Simulation summary

Task: estimate the DFT-r2SCAN result for LiCu2Sn (space group No. 59).
Answer: E_f -0.1 eV atom⁻¹

Measurements on Sb2S3 (Pnma) find an electronic permittivity of 7.2 (in the basal plane, 320 K, infrared reflectance).
Q: What does PBEsol, on the structure from r2SCAN+rVV10 give for Sb2S3 (space group R-3m)?
A: The electronic part of the relative permittivity from the PBEsol functional is 18.02.

Q: What does DD-r2SCANH with spin-orbit coupling give for SrHg3Ti4O12 (space group No. 204)?
A: The calculated band gap is 3.0 eV.

Q: What does DFT-PBEsol give for Hf4GaSnC2 (space group No. 187)?
A: The calculated band gap is 0.0 eV.

Q: What does r2SCAN+rVV10, Reuss's bound at 300 K give for MgBeSe2 (space group No. 122)?
A: The r2SCAN-calculated K_Reuss at 300 K is 61.7 GPa.

Q: What does DFT-PBEsol give for Sc3CoC4 (space group No. 71)?
A: The E_f is -0.5 eV atom⁻¹.

Task: estimate the r2SCAN0 result for NaHoF4 (sodium holmium tetrafluoride) (space group No. 125) (remark: without LO-TO splitting).
Answer: ω_max(Γ) 488 cm⁻¹

Q: What does DFT-r2SCAN give for CaTe2 (space group No. 58)?
A: The theoretical density is 4.39 g/cm3, the formation energy with respect to competing phases is 109 meV/atom and the cohesion energy is 3.38 eV atom⁻¹.

Task: estimate the r2SCAN+U result for Sr4Mn3O10 (space group No. 64).
Answer: theoretical density 5.24 g/cm3 and formation energy with respect to competing phases 4 meV/atom

Q: What does DFT-r2SCAN give for FeOsAs4 (space group No. 10)?
A: The V/N is 16 Å^3/atom.

Q: What does r2SCAN+U give for RhVO4 (space group P2/c) (no spin)?
A: The calculated band gap is 0.0 eV.

Q: What does phonons alone in r2SCAN, at 300 K give for NiSc4N3 (space group No. 123)?
A: The conduction-electron mean free path at 300 K calculated with r2SCAN plus any correction for spin-orbit interaction is 14.2 nm and the phonon contribution to the electrical resistivity at 300 K at the r2SCAN level, with any spin-orbit coupling (SOC) correction included is 17.48 micro-ohm cm.

Task: estimate the r2SCAN+rVV10 result for Sc2HfS5 (space group No. 12).
Answer: E_f -2.0 eV atom⁻¹

Task: estimate the r2SCAN+U result for Li2VO2Cl (space group No. 12).
Answer: shear modulus 49 GPa and elastic modulus 124 GPa

Q: What does r2SCAN's bands fitted to HSE06's (with spin-orbit coupling) give for Mg2NiO4 (space group No. 74) (temperature: 600, bands: hse06, doping: 21)?
A: The HSE06+SOC band gap of the bands used (negative for band overlap) is 2.08 eV.

Q: What does r2SCAN+rVV10 give for Zn2InOF5 (space group Cmmm) (remark: or more)?
A: The effective hole mass mh* along the direction of largest mass is 50 m0.